ωB97M-V/SMD//B3LYP-D4 predicts that the aqueous cleavage of the Si-H bond of SiH(GeH3)(OH)-H (a cluster model of SiGe) by F⁻ (3 further explicit waters, etchant at 1 mol/L, associative path) (remark: this method missed its lab check; no saddle was found, so a constrained structure stands in for it) has a free energy of the Si–F bond-forming transition state TS1 relative to the isolated reactants at 25 °C of 47.3 kJ mol⁻¹ and a ΔG of TS2 vs. separated reactants (Si–H cleavage, 25 °C) of 82.1 kJ mol⁻¹.
LC-ωPBE-D3(BJ)/SMD//B3LYP-D4 gives the aqueous cleavage of the Si-As bond of SiF3-AsH2 (a cluster model of arsenic-doped silicon) by HF (3 further explicit waters, etchant at 1 mol/L, associative path) (remark: this method missed its lab check; in ωB97M-V/SMD it lies below a neighboring minimum, so is no barrier from that side) a Gibbs free energy of the first transition state (Si-F bond formation and H transfer) relative to the separated reactants at 25 °C of 34.5 kJ mol⁻¹.
PBE0-D3(BJ)/SMD//B3LYP-D4 predicts that aqueous-phase HCl attack cleaving the Ge–N linkage of the GeF3-NHGe(OH)3 cluster representing an oxidized germanium nitride surface (3 further explicit waters, etchant at 1 mol/L, its parts already together, associative path) (remark: this method missed its lab check; in ωB97M-V/SMD it lies below a neighboring minimum, so is no barrier from that side) has a free energy of the Ge–Cl bond-forming transition state TS1 relative to the isolated reactants at 25 °C of 16.7 kJ mol⁻¹ and a ΔG(isolated reactants → H-transfer TS4) at 25 °C of -51.8 kJ mol⁻¹.
PBE0-D3(BJ)/SMD//B3LYP-D4 gives the hydrolysis of the Si–H bond of SiH2(OH)-H in water (3 further explicit waters, in pure water, associative path) (remark: this method missed its lab check; in ωB97M-V/SMD it lies below a neighboring minimum, so is no barrier from that side) a relative Gibbs free energy of TS1 (Si-O bond forming and 2 H transfers, 25 °C, separated reactants set to zero) of 84.2 kJ mol⁻¹.
PBE0-D3(BJ)/SMD//B3LYP-D4 predicts that the aqueous Si-Si bond oxidation reaction Si(OH)3-SiH(SiH3)2 + H2O2 (cluster model of silicon) (3 further explicit waters, etchant at 1 mol/L, multistep oxidation) (remark: this method missed its lab check; in ωB97M-V/SMD it lies below a neighboring minimum, so is no barrier from that side) has a Gibbs free energy of the first transition state (Si-O bond formation and H transfer) relative to the separated reactants at 25 °C of 71.5 kJ mol⁻¹.
LC-ωPBE-D3(BJ)/SMD//B3LYP-D4 gives the aqueous oxidation of the Si-H bond of Si(SiH3)2(OH)-H (a cluster model of silicon) by H2O2 with HF (3 further explicit waters, etchant at 1 mol/L, its parts already together, multistep oxidation) (remark: this method missed its lab check; in ωB97M-V/SMD it lies below a neighboring minimum, so is no barrier from that side) a Gibbs free energy of the first transition state (Si-O bond formation and H transfer) relative to the separated reactants at 25 °C of 65.5 kJ mol⁻¹.
LC-ωPBE-D3(BJ)/SMD//B3LYP-D4 predicts that the Si–H bond-breaking reaction of the model silicon cluster SiH(SiH3)F-H with water in the aqueous phase (3 further explicit waters, in pure water, associative path) (remark: this method missed its lab check; in ωB97M-V/SMD it lies below a neighboring minimum, so is no barrier from that side) has a relative Gibbs free energy of TS1 (Si-O bond forming and 2 H transfers, 25 °C, separated reactants set to zero) of 60.3 kJ mol⁻¹.
r2SCAN-D4/SMD//B3LYP-D4 gives Si-H bond oxidation by H2SO5 in water, with the Si(OSiH3)3-H cluster representing silicon's native oxide (3 further explicit waters, etchant at 1 mol/L, its parts already together, multistep oxidation) (remark: this method missed its lab check; a structure keeps a stray imaginary mode) a relative Gibbs free energy of TS1 (Si-O bond forming and 2 H transfers, 25 °C, separated reactants set to zero) of 86.3 kJ mol⁻¹.
LC-ωPBE-D3(BJ)/SMD//B3LYP-D4 predicts that the aqueous oxidation of the Si-H bond of Si(SiH3)(PH2)(OH)-H (a cluster model of silicon with phosphorus) by peracetic acid (3 further explicit waters, etchant at 1 mol/L, multistep oxidation) (remark: this method missed its lab check; in ωB97M-V/SMD it lies below a neighboring minimum, so is no barrier from that side) has a Gibbs free energy of the first transition state (Si-O bond formation and H transfer) relative to the separated reactants at 25 °C of 66.5 kJ mol⁻¹.
LC-ωPBE-D3(BJ)/SMD//B3LYP-D4 predicts that the NH3-assisted Ge-Si hydrolysis step in aqueous etching of SiGe (modeled by the GeH(OH)2-SiH3 cluster) (3 further explicit waters, etchant at 1 mol/L, associative path) (remark: this method missed its lab check; in ωB97M-V/SMD it lies below a neighboring minimum, so is no barrier from that side) has a Gibbs free energy of the first transition state (Ge-O bond formation and H transfer) relative to the separated reactants at 25 °C of 49.2 kJ mol⁻¹.
PBE0-D3(BJ)/SMD//B3LYP-D4 predicts that the aqueous Si-Si bond oxidation reaction SiHF2-SiH3 + H2SO5 (cluster model of silicon) (3 further explicit waters, etchant at 1 mol/L, its parts already together, multistep oxidation) (remark: this method missed its lab check; in ωB97M-V/SMD it lies below a neighboring minimum, so is no barrier from that side) has a Gibbs free energy of the first transition state (Si-O bond formation and H transfer) relative to the separated reactants at 25 °C of 43.2 kJ mol⁻¹.
PBE0-D3(BJ)/SMD//B3LYP-D4 predicts that the aqueous cleavage of the Ge-N bond of GeF3-NH2 (a cluster model of the oxidised surface of a nitride of Ge) by H3PO4 (3 further explicit waters, etchant at 1 mol/L, associative path) (remark: this method missed its lab check; in ωB97M-V/SMD it lies below a neighboring minimum, so is no barrier from that side) has a Gibbs free energy of the first transition state (Ge-O bond formation and H transfer) relative to the separated reactants at 25 °C of 24.5 kJ mol⁻¹.
ωB97M-V/SMD//B3LYP-D4 predicts that the aqueous cleavage of the Hf-O bond of HfF3-OSi(OH)3 (a cluster model of a silicate of Hf) by HF (3 further explicit waters, etchant at 1 mol/L, a path on which the metal first binds the new group) (remark: this method missed its lab check; includes the metal's uptake of water; the metal may hold too few waters; forms with a further bridge, which can be much lower, were left out) has a Gibbs free energy of the first transition state (Hf-F bond formation and H transfer) relative to the separated reactants at 25 °C of -48.9 kJ mol⁻¹, a ΔG of the first intermediate (bond unbroken, new non-aqua ligand on the metal) vs. separated reactants at 25 °C of -82.1 kJ mol⁻¹, a free energy of intermediate 2, with the bond unbroken and a new non-aqua ligand on the metal centre, relative to the isolated reactants at 25 °C of -92.7 kJ mol⁻¹ and a relative Gibbs energy of TS3 (Hf-O scission, 25 °C, separated reactants = 0) of -72.2 kJ mol⁻¹.
LC-ωPBE-D3(BJ)/SMD//B3LYP-D4 gives water-induced Ge–O bond scission in the SiGe-oxide model cluster Ge(OH)3-OSiH3 in aqueous media (6 further explicit waters, in pure water, associative path) (remark: this method missed its lab check; in ωB97M-V/SMD it lies below a neighboring minimum, so is no barrier from that side) a free energy of the Ge–O bond-forming transition state TS1 relative to the isolated reactants at 25 °C of 30.2 kJ mol⁻¹ and a ΔG‡(TS2, H transfer) measured from the separated reactants at 25 °C of 31.8 kJ mol⁻¹.
r2SCAN-D4/SMD//B3LYP-D4 predicts that aqueous-phase scission of the indium–arsenic bond in In(OH)2(H2O)-AsH2 (a molecular model for InAs) by the OH⁻ ion (3 further explicit waters, etchant at 1 mol/L, hydrolysis) (remark: this method missed its lab check; includes the metal's uptake of water; the metal may hold too few waters) has a relative free energy of transition state 1 from the separated reactants, In–As dissociation, 25 °C of 57.0 kJ mol⁻¹.
LC-ωPBE-D3(BJ)/SMD//B3LYP-D4 predicts that the aqueous cleavage of the Si-C bond of SiF3-CF3 (a cluster model of a low-k film, as made or after a plasma) by F⁻ (3 further explicit waters, etchant at 1 mol/L, associative path) (remark: this method missed its lab check; no saddle was found, so a constrained structure stands in for it) has a free energy of the Si–F bond-forming transition state TS1 relative to the isolated reactants at 25 °C of 33.4 kJ mol⁻¹.
ωB97M-V/SMD//B3LYP-D4 predicts that the reaction of HF with the hafnium silicate model compound Hf(OH)3-OSi(OH)3 to break the Hf–O bond under aqueous conditions (3 further explicit waters, etchant at 1 mol/L, a path on which the metal first binds the new group) (remark: this method missed its lab check; includes the metal's uptake of water; the metal may hold too few waters; forms with a further bridge, which can be much lower, were left out) has a free energy of the Hf–F bond-forming transition state TS1 relative to the isolated reactants at 25 °C of -24.6 kJ mol⁻¹ and a relative Gibbs energy of TS3 (Hf-O scission, 25 °C, separated reactants = 0) of -32.6 kJ mol⁻¹.
r2SCAN-D4/SMD//B3LYP-D4 predicts that the Ge–H cleavage reaction of GeH3-H with NH2O⁻ in water (3 further explicit waters, etchant at 1 mol/L, direct path with no adduct) (remark: this method missed its lab check; no saddle was found, so a constrained structure stands in for it) has a Gibbs energy at 25 °C of transition state 1 (Ge–O formation with Ge–H scission) with respect to the infinitely separated reactants of 122.6 kJ mol⁻¹.